Calculations on Ge–Si bond cleavage in Ge(SiH₃)(OH)₂-SiH₃ (a cluster model of SiGe) by OH⁻ in aqueous solution (1 M etchant, 3 more waters treated explicitly, associative channel) with DLPNO-CCSD(T)/CBS//B3LYP-D4 plus ωB97M-V/SMD solvation (remark: this method missed its lab check) yield a free energy of the pre-reaction complex with respect to the isolated reactants at 25 °C of 9.7 kJ/mol, a Gibbs free energy of the first transition state (Ge-O bond formation and H transfer) relative to the separated reactants at 25 °C of 42.9 kJ/mol, a Gibbs energy change from the separated reactants to the first intermediate (adduct) at 25 °C of 35.4 kJ/mol, a Gibbs free energy of TS2 (Ge–Si bond cleavage) relative to the separated reactants at 25 °C of 78.4 kJ/mol, a Gibbs free energy of the second intermediate (bond cleaved, new group on the central atom) relative to the separated reactants at 25 °C of 72.7 kJ/mol and a ΔG(TS3, H transfer) vs. separated reactants at 25 °C of 81.8 kJ/mol.
With LC-ωPBE-D3(BJ)/SMD//B3LYP-D4, we obtain for Si(OH)₃–OSi(OH)₃ + H₃O⁺(aq) (Si–O acid hydrolysis, SiO₂ cluster model) (1 M etchant, 3 more waters treated explicitly, associative channel) (remark: this method missed its lab check; probably too high, as the hydronium must stay beside the bond) a free energy of the pre-reaction complex with respect to the isolated reactants at 25 °C of 24.4 kJ/mol, a Gibbs free energy of the first transition state (Si-O bond formation and H transfer) relative to the separated reactants at 25 °C of 90.8 kJ/mol, a Gibbs free energy of the intermediate (adduct) relative to the separated reactants at 25 °C of 82.9 kJ/mol, a G(TS2) − G(separated reactants) for Si–O bond breaking with H transfer at 25 °C of 86.3 kJ/mol and a relative free energy of the product complex (PC) at 25 °C, with the sum of the isolated reactants set to zero of 50.9 kJ/mol.
Calculations on aqueous-phase Ge–O bond scission by F⁻ in the GeF₃-OSiH₃ model cluster for the oxide of SiGe (1 M etchant, 3 more waters treated explicitly, associative channel) with ωB97M-V/SMD//B3LYP-D4 (remark: this method missed its lab check) yield a free energy of the pre-reaction complex with respect to the isolated reactants at 25 °C of 40.3 kJ/mol, a Gibbs energy change from the separated reactants to the first intermediate (adduct) at 25 °C of -52.7 kJ/mol, a G_rel of TS2 (Ge–F forming, 3 × H transfer, 25 °C, zero at isolated reactants) of -36.7 kJ/mol, a Gibbs free energy of the second intermediate (adduct) relative to the separated reactants at 25 °C of -85.4 kJ/mol, a free energy at 25 °C of the third activated complex (2 hydrogen transfers) with the separated reactants taken as zero of -58.3 kJ/mol and a G(INT3, adduct) − G(separated reactants) at 25 °C of -68.1 kJ/mol.
Calculations on Si–O bond cleavage in Si(OH)₂F-OSiH₃ (a cluster model of SiO₂) by aqueous NH₂OH attacking through its O atom (1 M etchant, 3 more waters treated explicitly, associative channel) with LC-ωPBE-D3(BJ)/SMD//B3LYP-D4 (remark: this method missed its lab check) yield a free energy of the pre-reaction complex with respect to the isolated reactants at 25 °C of 13.1 kJ/mol, a ΔG_TS1 relative to the sum of the isolated reactants (Si–O bond making, T = 25 °C) of 39.5 kJ/mol, a Gibbs energy change from the separated reactants to the first intermediate (adduct) at 25 °C of 14.0 kJ/mol, a Gibbs free energy change from the isolated reactants to the second transition state (hydrogen transfer) at 25 °C of 67.7 kJ/mol, a Gibbs free energy of the second intermediate (adduct) relative to the separated reactants at 25 °C of 67.9 kJ/mol and a relative Gibbs energy of TS3 (Si-O scission, 25 °C, separated reactants = 0) of 80.6 kJ/mol.
Calculations on Si-Si bond cleavage in Si(OH)₃-SiH₂OH (a cluster model of silicon) by F⁻ in aqueous solution (1 M etchant, 3 more waters treated explicitly, associative channel) with ωB97M-V/C-PCM//B3LYP-D4 (remark: this method missed its lab check) yield a free energy of the pre-reaction complex with respect to the isolated reactants at 25 °C of 0.6 kJ/mol, a ΔG_TS1 relative to the sum of the isolated reactants (Si–F bond making, T = 25 °C) of 24.3 kJ/mol, a Gibbs energy change from the separated reactants to the first intermediate (adduct) at 25 °C of 14.4 kJ/mol, a Gibbs energy change from the separated reactants to transition state 2 (Si–Si bond scission) at 25 °C of 44.9 kJ/mol, a Gibbs free energy of the second intermediate (bond cleaved, new group on the central atom) relative to the separated reactants at 25 °C of 16.3 kJ/mol and a ΔG(TS3, H transfer) vs. separated reactants at 25 °C of 23.0 kJ/mol.
Calculations on the reaction in which H₂O₂ oxidizes the Si-Si bond of the silicon model cluster SiH₂(SiH₃)-SiH₃ in water (explicit solvation by 3 extra waters, 1 molar etchant, oxidation in more than one elementary step) with ωB97M-V/SMD//B3LYP-D4 (remark: this method missed its lab check) yield a free energy of the pre-reaction complex with respect to the isolated reactants at 25 °C of 31.2 kJ/mol, a free energy of TS1 with respect to the isolated reactants at 25 °C (Si–O formation with 2 H transfers) of 111.8 kJ/mol, a ΔG (separated reactants → intermediate, bond uncleaved, T = 25 °C) of 110.9 kJ/mol, a ΔG(TS2) vs. separated reactants (Si–O formation, Si–Si and O–O scission, H transfer, 25 °C) of 134.6 kJ/mol and a relative free energy of the product complex (PC) at 25 °C, with the sum of the isolated reactants set to zero of -462.1 kJ/mol.
Calculations on Si(CH₃)₂F–OSiH₃ + OH⁻(aq) (Si–O cleavage, low-k SiCOH cluster model) (1 M etchant, 3 more waters treated explicitly, associative channel) with r2SCAN-D4/SMD//B3LYP-D4 (remark: this method missed its lab check) yield a free energy of the pre-reaction complex with respect to the isolated reactants at 25 °C of 35.8 kJ/mol, a ΔG_TS1 relative to the sum of the isolated reactants (Si–O bond making, T = 25 °C) of 46.5 kJ/mol, a Gibbs free energy of the intermediate (adduct) relative to the separated reactants at 25 °C of 23.9 kJ/mol, a Gibbs free energy of TS2 (Si–O bond cleavage) relative to the separated reactants at 25 °C of 29.7 kJ/mol and a relative free energy of the product complex (PC) at 25 °C, with the sum of the isolated reactants set to zero of -10.6 kJ/mol.
Calculations on the aqueous cleavage of the Si-O bond of SiF-O at a corner of the cage Si4O6, whose other corners bear H (a cluster model of SiO2) by acid hydrolysis with H3O⁺ (1 M etchant, 3 more waters treated explicitly, associative channel) with ωB97M-V/C-PCM//B3LYP-D4 (remark: this method missed its lab check; probably too high, as the hydronium must stay beside the bond) yield a free energy of the pre-reaction complex with respect to the isolated reactants at 25 °C of 40.0 kJ/mol, a Gibbs free energy of the first transition state (Si-O bond formation and H transfer) relative to the separated reactants at 25 °C of 69.0 kJ/mol, a Gibbs energy change from the separated reactants to the first intermediate (adduct) at 25 °C of 69.0 kJ/mol, a G(TS2) − G(separated reactants) for the Si–O bond-forming and H-transfer step at 25 °C of 72.4 kJ/mol, a Gibbs free energy of the second intermediate (adduct) relative to the separated reactants at 25 °C of 64.9 kJ/mol and a ΔG(TS3, H transfer) vs. separated reactants at 25 °C of 64.2 kJ/mol.
With r2SCAN-D4/SMD//B3LYP-D4, we obtain for the aqueous cleavage of the Si-O bond of Si(CH=CH2)(OH)2-OSiH3 (a cluster model of a low-k film or a silane's monolayer) by water (helped by H3PO4) (1 M etchant, 3 more waters treated explicitly, associative channel) (remark: this method missed its lab check) a free energy of the pre-reaction complex with respect to the isolated reactants at 25 °C of 6.5 kJ/mol, a ΔG_TS1 relative to the sum of the isolated reactants (Si–O bond making, T = 25 °C) of 65.0 kJ/mol, a Gibbs energy change from the separated reactants to the first intermediate (adduct) at 25 °C of 61.5 kJ/mol, a Gibbs free energy of the second intermediate (adduct) relative to the separated reactants at 25 °C of 72.7 kJ/mol, a Gibbs free energy of TS3 (Si-O bond cleavage and H transfer) relative to the separated reactants at 25 °C of 71.5 kJ/mol and a relative free energy of the product complex (PC) at 25 °C, with the sum of the isolated reactants set to zero of 29.6 kJ/mol.
Calculations on the aqueous cleavage of the Si-Ge bond of Si(GeH3)(OH)2-GeH3 (a cluster model of SiGe) by F⁻ (3 further explicit waters, etchant at 1 mol/L, associative path) with DLPNO-CCSD(T)/CBS//B3LYP-D4 plus ωB97M-V/SMD solvation (remark: this method missed its lab check) yield a free energy of the pre-reaction complex with respect to the isolated reactants at 25 °C of 20.9 kJ/mol, a ΔG_TS1 relative to the sum of the isolated reactants (Si–F bond making, T = 25 °C) of 49.8 kJ/mol, a Gibbs energy change from the separated reactants to the first intermediate (adduct) at 25 °C of 23.2 kJ/mol, a Gibbs free energy of TS2 (Si–Ge bond cleavage) relative to the separated reactants at 25 °C of 27.6 kJ/mol, a Gibbs free energy of the second intermediate (bond cleaved, new group on the central atom) relative to the separated reactants at 25 °C of 8.2 kJ/mol and a ΔG(TS3, H transfer) vs. separated reactants at 25 °C of 18.0 kJ/mol.
Calculations on Zr–O bond cleavage in Zr(OH)₃-OZr(OH)₃ (ZrO₂ cluster model) by HF₂⁻ and NH₄⁺ in aqueous solution (pathway with the new ligand coordinating to the metal first, 3 additional explicit waters, preformed etchant complex at 1 mol/L) with r2SCAN-D4/SMD//B3LYP-D4 (remark: this method missed its lab check; includes the metal's uptake of water; the metal may hold too few waters; forms with a further bridge, which can be much lower, were left out) yield a free energy of the pre-reaction complex with respect to the isolated reactants at 25 °C of -53.9 kJ/mol, a ΔG_TS1 relative to the sum of the isolated reactants (Zr–F bond making, T = 25 °C) of -40.6 kJ/mol, a Gibbs free energy of the first intermediate (bond intact, new non-water ligand on the metal) relative to the separated reactants at 25 °C of -101.2 kJ/mol, a ΔG(separated reactants → TS2) at 25 °C with 2 H transfers in TS2 of -62.4 kJ/mol, a ΔG of the second intermediate vs. separated reactants (bond intact, new ligand other than H2O on the metal, 25 °C) of -87.5 kJ/mol and a Gibbs free energy at 25 °C of the 3rd intermediate (bond uncleaved, newly coordinated non-aqua ligand on the metal) minus that of the isolated reactants of -146.7 kJ/mol.
With r2SCAN-D4/SMD//B3LYP-D4, we obtain for Ge–Si bond cleavage in GeH(SiH₃)F-SiH₃ (a cluster model of SiGe) by HF₂⁻ in aqueous solution (1 M etchant, 3 more waters treated explicitly, associative channel) (remark: this method missed its lab check) a free energy of the pre-reaction complex with respect to the isolated reactants at 25 °C of 21.2 kJ/mol, a ΔG_TS1 relative to the sum of the isolated reactants (Ge–F bond making, T = 25 °C) of 39.9 kJ/mol, a Gibbs energy change from the separated reactants to the first intermediate (adduct) at 25 °C of 17.1 kJ/mol, a Gibbs free energy of the second intermediate (bond cleaved, new group on the central atom) relative to the separated reactants at 25 °C of 134.1 kJ/mol, a ΔG of TS3 vs. separated reactants (Ge-F bond forming, 2 H transfers, 25 °C) of 136.5 kJ/mol and a relative free energy of the product complex (PC) at 25 °C, with the sum of the isolated reactants set to zero of -12.7 kJ/mol.
With ωB97M-V/SMD//B3LYP-D4, we obtain for Ga–P bond cleavage in GaCl₂(H₂O)-PH₂ (a cluster model of GaP) by OH⁻ in aqueous solution (extra explicit H2O: 3, etchant: 1 mol/L, reaction type: hydrolysis) (remark: this method missed its lab check; includes the metal's uptake of water; the metal may hold too few waters) a free energy of the pre-reaction complex with respect to the isolated reactants at 25 °C of -64.4 kJ/mol, a ΔGTS vs. isolated reactants (Ga–O formation + Ga–P scission + H transfer, T = 25 °C) of 43.3 kJ/mol and a relative free energy of the product complex (PC) at 25 °C, with the sum of the isolated reactants set to zero of -70.4 kJ/mol.
With PBE0-D3(BJ)/SMD//B3LYP-D4, we obtain for wet-chemical scission of the organosilicate low-k model compound Si(OSiH₃)₃–CH₃ at its Si–C bond by F⁻ plus NH₄⁺ in aqueous medium (direct reaction with 1 M pre-associated etchant without forming an adduct, 3 extra explicit solvent waters) (remark: this method missed its lab check) a free energy of the pre-reaction complex with respect to the isolated reactants at 25 °C of 32.8 kJ/mol, a Gibbs energy of the transition state relative to the separated reactants (Si-F forms, Si-C breaks and H transfer, 25 °C) of 186.7 kJ/mol and a relative free energy of the product complex (PC) at 25 °C, with the sum of the isolated reactants set to zero of -48.9 kJ/mol.
Calculations on the attack of H₂SO₄ on Sn(CH₃)(OH)₂-OSn(OH)₂CH₃ (a cluster representing a tin-oxo resist) that breaks the Sn–O bond in water (pathway with the new ligand coordinating to the metal first, 3 additional explicit waters, preformed etchant complex at 1 mol/L) with ωB97M-V/C-PCM//B3LYP-D4 (remark: this method missed its lab check; includes the metal's uptake of water; the metal may hold too few waters; forms with a further bridge, which can be much lower, were left out) yield a free energy of the pre-reaction complex with respect to the isolated reactants at 25 °C of -55.0 kJ/mol, a ΔG_TS1 relative to the sum of the isolated reactants (Sn–O bond making, T = 25 °C) of -52.0 kJ/mol, a free energy at 25 °C of the intermediate with the bond unbroken and a new non-aqua ligand on the metal centre, relative to the isolated reactants of -102.0 kJ/mol, a Gibbs free energy of TS2 (Sn–O bond cleavage) relative to the separated reactants at 25 °C of -67.9 kJ/mol and a relative free energy of the product complex (PC) at 25 °C, with the sum of the isolated reactants set to zero of -64.4 kJ/mol.
With ωB97M-V/SMD//B3LYP-D4, we obtain for aqueous H₂O₂ oxidation of the Ge–H bond in the SiGe model cluster Ge(SiH₃)₂(OH)–H (one-step oxidation pathway at c_etchant = 1 M, model with 3 additional explicit H₂O) (remark: this method missed its lab check) a free energy of the pre-reaction complex with respect to the isolated reactants at 25 °C of 20.4 kJ/mol and a relative free energy of the product complex (PC) at 25 °C, with the sum of the isolated reactants set to zero of -362.6 kJ/mol.
Calculations on OH⁻-induced Si–Si cleavage of SiH(SiH₃)₂-SiH₃ in water (cluster model for Si) (1 M etchant, 3 more waters treated explicitly, associative channel) with ωB97M-V/C-PCM//B3LYP-D4 (remark: this method missed its lab check) yield a free energy of the pre-reaction complex with respect to the isolated reactants at 25 °C of 40.8 kJ/mol, a ΔG_TS1 relative to the sum of the isolated reactants (Si–O bond making, T = 25 °C) of 44.7 kJ/mol, a Gibbs energy change from the separated reactants to the first intermediate (adduct) at 25 °C of 27.3 kJ/mol, a Gibbs energy change from the separated reactants to transition state 2 (Si–Si bond scission) at 25 °C of 57.4 kJ/mol, a Gibbs free energy of the second intermediate (bond cleaved, new group on the central atom) relative to the separated reactants at 25 °C of 39.2 kJ/mol and a ΔG(TS3, H transfer) vs. separated reactants at 25 °C of 42.4 kJ/mol.
With r2SCAN-D4/SMD//B3LYP-D4, we obtain for Si-Si bond cleavage in SiH(OH)₂-SiH₃ (a cluster model of silicon) by F⁻ in aqueous solution (1 M etchant, 3 more waters treated explicitly, associative channel) (remark: this method missed its lab check) a free energy of the pre-reaction complex with respect to the isolated reactants at 25 °C of 2.9 kJ/mol, a ΔG_TS1 relative to the sum of the isolated reactants (Si–F bond making, T = 25 °C) of 30.2 kJ/mol, a Gibbs free energy of the intermediate (adduct) relative to the separated reactants at 25 °C of 26.3 kJ/mol, a Gibbs energy ΔG of the second TS (silicon–silicon bond cleavage and hydrogen transfer) relative to the separate reactants at 25 °C of 44.0 kJ/mol and a relative free energy of the product complex (PC) at 25 °C, with the sum of the isolated reactants set to zero of -91.1 kJ/mol.
With PBE0-D3(BJ)/SMD//B3LYP-D4, we obtain for the aqueous cleavage of the Si-N bond of Si(CH3)(OH)2-NHSiH3 (a cluster model of SiCN) by F⁻ (3 further explicit waters, etchant at 1 mol/L, associative path) (remark: this method missed its lab check) a free energy of the pre-reaction complex with respect to the isolated reactants at 25 °C of 17.6 kJ/mol, a ΔG_TS1 relative to the sum of the isolated reactants (Si–F bond making, T = 25 °C) of 60.0 kJ/mol, a Gibbs energy change from the separated reactants to the first intermediate (adduct) at 25 °C of 52.8 kJ/mol, a Gibbs free energy change from the isolated reactants to the second transition state (hydrogen transfer) at 25 °C of 74.8 kJ/mol, a Gibbs free energy of the second intermediate (adduct) relative to the separated reactants at 25 °C of 69.2 kJ/mol and a relative free energy of the product complex (PC) at 25 °C, with the sum of the isolated reactants set to zero of -2.6 kJ/mol.
With ωB97M-V/SMD//B3LYP-D4, we obtain for neutral Si–Ge bond hydrolysis in SiHF₂–GeH₃ (SiGe cluster model) in water (+3 explicit H2O, pure H2O, associative) (remark: this method missed its lab check) a free energy of the pre-reaction complex with respect to the isolated reactants at 25 °C of 20.4 kJ/mol, a free energy of TS1 with respect to the isolated reactants at 25 °C (Si–O formation with 2 H transfers) of 49.3 kJ/mol, a Gibbs free energy of the intermediate (adduct) relative to the separated reactants at 25 °C of 26.7 kJ/mol, a free energy at 25 °C of the transition state TS2 for Si–Ge cleavage with 2-fold H transfer relative to the reactants at infinite separation of 63.1 kJ/mol and a relative free energy of the product complex (PC) at 25 °C, with the sum of the isolated reactants set to zero of -89.6 kJ/mol.
Calculations on water-induced silicon–nitrogen bond rupture in a cluster model of polysilazane or hydrogen-rich nitride, SiH₂(NH₂)-NHSiH₃, in aqueous media (+3 explicit H2O, pure H2O, associative) with DLPNO-CCSD(T)/CBS//B3LYP-D4 plus ωB97M-V/SMD solvation (remark: this method missed its lab check) yield a free energy of the pre-reaction complex with respect to the isolated reactants at 25 °C of 18.1 kJ/mol, a ΔG_TS1 relative to the sum of the isolated reactants (Si–O bond making, T = 25 °C) of 89.8 kJ/mol, a Gibbs energy change from the separated reactants to the first intermediate (adduct) at 25 °C of -9.5 kJ/mol, a Gibbs free energy change from the isolated reactants to the second transition state (hydrogen transfer) at 25 °C of 34.1 kJ/mol, a Gibbs free energy of the second intermediate (adduct) relative to the separated reactants at 25 °C of 30.4 kJ/mol and a G(INT3, adduct) − G(separated reactants) at 25 °C of 3.3 kJ/mol.
With PBE0-D3(BJ)/SMD//B3LYP-D4, we obtain for the aqueous cleavage of the Si-N bond of Si(OH)3-NHSiH3 (a cluster model of silicon nitride) by acetic acid (1 M etchant, 3 more waters treated explicitly, associative channel) (remark: this method missed its lab check) a free energy of the pre-reaction complex with respect to the isolated reactants at 25 °C of 13.3 kJ/mol, a ΔG_TS1 relative to the sum of the isolated reactants (Si–O bond making, T = 25 °C) of 46.3 kJ/mol, a Gibbs free energy of the intermediate (adduct) relative to the separated reactants at 25 °C of 20.5 kJ/mol, a Gibbs free energy of TS2 (Si–N bond cleavage) relative to the separated reactants at 25 °C of 40.0 kJ/mol and a relative free energy of the product complex (PC) at 25 °C, with the sum of the isolated reactants set to zero of 0.7 kJ/mol.
Calculations on the aqueous cleavage of the Hf-N bond of Hf(OH)3-NH2 (a cluster model of the oxidised surface of a nitride of Hf) by H2O2 (keeping its O-O bond) (3 further explicit waters, etchant at 1 mol/L, a path on which the metal first binds the new group) with r2SCAN-D4/SMD//B3LYP-D4 (remark: this method missed its lab check; includes the metal's uptake of water; the metal may hold too few waters) yield a free energy of the pre-reaction complex with respect to the isolated reactants at 25 °C of -131.2 kJ/mol, a ΔG_TS1 relative to the sum of the isolated reactants (Hf–O bond making, T = 25 °C) of -95.0 kJ/mol, a Gibbs free energy of the first intermediate (bond intact, new non-water ligand on the metal) relative to the separated reactants at 25 °C of -116.5 kJ/mol, a ΔG(separated reactants → TS2) at 25 °C with 2 H transfers in TS2 of -105.1 kJ/mol, a ΔG of the second intermediate vs. separated reactants (bond intact, new ligand other than H2O on the metal, 25 °C) of -139.2 kJ/mol and a ΔG of TS3 vs. separated reactants (Hf-O bond forming, 2 H transfers, 25 °C) of -134.7 kJ/mol.
With ωB97M-V/SMD//B3LYP-D4, we obtain for the wet-etch step in which aqueous OH⁻ breaks the Si-O bond of Si(OH)₂-O in a Si(OH)₂O(SiH₂O) ring model of strained SiO₂ (1 M etchant, 3 more waters treated explicitly, associative channel) (remark: this method missed its lab check) a free energy of the pre-reaction complex with respect to the isolated reactants at 25 °C of -30.4 kJ/mol, a Gibbs energy change from the separated reactants to the first intermediate (adduct) at 25 °C of 4.5 kJ/mol, a Gibbs free energy change from the isolated reactants to the second transition state (hydrogen transfer) at 25 °C of 10.4 kJ/mol, a Gibbs free energy of the second intermediate (adduct) relative to the separated reactants at 25 °C of 9.7 kJ/mol, a G(INT3, adduct) − G(separated reactants) at 25 °C of -55.4 kJ/mol and a ΔG‡ of TS4 (Si–O bond scission) measured from the separated reactants at 25 °C of -52.4 kJ/mol.
With ωB97M-V/C-PCM//B3LYP-D4, we obtain for the aqueous cleavage of the Si-H bond of Si(OH)-H on an edge of a ten-atom cage cut from silicon and capped with H, as on a (100) face (a cluster model of silicon) by OH⁻ (1 M etchant, 3 more waters treated explicitly, associative channel) (remark: this method missed its lab check) a free energy of the pre-reaction complex with respect to the isolated reactants at 25 °C of -20.8 kJ/mol, a ΔG_TS1 relative to the sum of the isolated reactants (Si–O bond making, T = 25 °C) of 38.7 kJ/mol, a Gibbs free energy of the intermediate (adduct) relative to the separated reactants at 25 °C of -2.2 kJ/mol, a Gibbs free energy of TS2 (Si–H cleavage and 2 H transfers) relative to the separated reactants at 25 °C of 34.1 kJ/mol and a relative free energy of the product complex (PC) at 25 °C, with the sum of the isolated reactants set to zero of -92.5 kJ/mol.
With r2SCAN-D4/SMD//B3LYP-D4, we obtain for the aqueous wet-etch step in which water, with help from H₂SO₄, breaks the Si-O bond of the low-k OSG model Si(CH₃)₃-OSiH₃ (3 additional explicit water molecules, 1 M preassociated etchant, associative pathway) (remark: this method missed its lab check) a free energy of the pre-reaction complex with respect to the isolated reactants at 25 °C of 24.3 kJ/mol, a Gibbs free energy of the first transition state (Si-O bond formation and H transfer) relative to the separated reactants at 25 °C of 95.7 kJ/mol, a Gibbs free energy of the intermediate (adduct) relative to the separated reactants at 25 °C of 90.5 kJ/mol, a G(TS2) − G(separated reactants) for Si–O bond breaking with H transfer at 25 °C of 91.2 kJ/mol and a relative free energy of the product complex (PC) at 25 °C, with the sum of the isolated reactants set to zero of 30.9 kJ/mol.
Calculations on the aqueous cleavage of the Si-O bond of SiF3-OSi(OH)3 (a cluster model of SiO2) by HO2⁻ (keeping its O-O bond) (3 further explicit waters, etchant at 1 mol/L, associative path) with PBE0-D3(BJ)/SMD//B3LYP-D4 (remark: this method missed its lab check) yield a free energy of the pre-reaction complex with respect to the isolated reactants at 25 °C of -18.5 kJ/mol, a ΔG_TS1 relative to the sum of the isolated reactants (Si–O bond making, T = 25 °C) of -13.7 kJ/mol, a Gibbs energy change from the separated reactants to the first intermediate (adduct) at 25 °C of -18.8 kJ/mol, a Gibbs free energy of the second intermediate (adduct) relative to the separated reactants at 25 °C of -64.4 kJ/mol, a free energy of the Si–O bond-forming transition state TS3 relative to the isolated reactants at 25 °C of -35.1 kJ/mol and a G(INT3, adduct) − G(separated reactants) at 25 °C of -43.0 kJ/mol.
With ωB97M-V/C-PCM//B3LYP-D4, we obtain for aqueous-phase Si–H bond scission by H2O with HF assistance in the Si model cluster SiH(SiH₃)₂-H (1 M etchant, 3 more waters treated explicitly, associative channel) (remark: this method missed its lab check) a free energy of the pre-reaction complex with respect to the isolated reactants at 25 °C of 37.3 kJ/mol, a Gibbs free energy of the first transition state (Si-O bond formation and H transfer) relative to the separated reactants at 25 °C of 154.5 kJ/mol, a Gibbs free energy of the intermediate (adduct) relative to the separated reactants at 25 °C of 145.2 kJ/mol and a relative free energy of the product complex (PC) at 25 °C, with the sum of the isolated reactants set to zero of -13.7 kJ/mol.
With PBE0-D3(BJ)/SMD//B3LYP-D4, we obtain for the reaction in water in which peracetic acid oxidizes the Si–Si bond of SiH(SiH₃)(OH)–SiH₃ (a molecular model of silicon) (explicit solvation by 3 extra waters, 1 molar etchant, oxidation in more than one elementary step) (remark: this method missed its lab check) a free energy of the pre-reaction complex with respect to the isolated reactants at 25 °C of 16.5 kJ/mol, a Gibbs free energy of the intermediate (adduct) relative to the separated reactants at 25 °C of 69.7 kJ/mol, a ΔG(isolated reactants → TS2) at 25 °C (Si-O forms while Si-Si and O-O break in TS2) of 75.3 kJ/mol and a relative free energy of the product complex (PC) at 25 °C, with the sum of the isolated reactants set to zero of -491.6 kJ/mol.
Calculations on the aqueous cleavage of the Si-O bond of Si(OH)2-O in the ring Si(OH)2O(Si(OH)2O)3 (a cluster model of SiO2) by water (helped by H3PO4) (1 M etchant, 3 more waters treated explicitly, associative channel) with LC-ωPBE-D3(BJ)/SMD//B3LYP-D4 (remark: this method missed its lab check) yield a free energy of the pre-reaction complex with respect to the isolated reactants at 25 °C of -18.4 kJ/mol, a ΔG_TS1 relative to the sum of the isolated reactants (Si–O bond making, T = 25 °C) of 56.2 kJ/mol, a Gibbs free energy of the intermediate (adduct) relative to the separated reactants at 25 °C of 23.1 kJ/mol, a free energy at 25 °C of the transition state TS2 for Si–O cleavage with 3-fold H transfer relative to the reactants at infinite separation of 56.0 kJ/mol and a relative free energy of the product complex (PC) at 25 °C, with the sum of the isolated reactants set to zero of 20.4 kJ/mol.
With DLPNO-CCSD(T)/CBS//B3LYP-D4 plus ωB97M-V/SMD solvation, we obtain for the aqueous cleavage of the Si-Si bond of SiH3-SiH3 (a cluster model of silicon) by acid hydrolysis with H3O⁺ (3 additional explicit water molecules, 1 M etchant, direct pathway without adduct formation) (remark: this method missed its lab check; probably too high, as the hydronium must stay beside the bond) a free energy of the pre-reaction complex with respect to the isolated reactants at 25 °C of 34.9 kJ/mol, a Gibbs free energy of the transition state (Si–O formation, Si–Si cleavage and 2 H transfers) relative to the separated reactants at 25 °C of 184.8 kJ/mol and a relative free energy of the product complex (PC) at 25 °C, with the sum of the isolated reactants set to zero of -25.7 kJ/mol.
With DLPNO-CCSD(T)/CBS//B3LYP-D4 plus ωB97M-V/SMD solvation, we obtain for the aqueous cleavage of the Si-Si bond of SiH2(SiH3)-SiH3 (a cluster model of silicon) by F⁻ (3 further explicit waters, etchant at 1 mol/L, associative path) (remark: this method missed its lab check) a free energy of the pre-reaction complex with respect to the isolated reactants at 25 °C of 37.7 kJ/mol, a ΔG_TS1 relative to the sum of the isolated reactants (Si–F bond making, T = 25 °C) of 77.3 kJ/mol, a Gibbs energy change from the separated reactants to the first intermediate (adduct) at 25 °C of 69.1 kJ/mol, a Gibbs free energy of the second intermediate (bond cleaved, new group on the central atom) relative to the separated reactants at 25 °C of 104.2 kJ/mol, a relative Gibbs energy of TS3 at 25 °C (Si-O bond formation and H transfer, separated reactants = 0) of 110.4 kJ/mol and a relative free energy of the product complex (PC) at 25 °C, with the sum of the isolated reactants set to zero of -20.9 kJ/mol.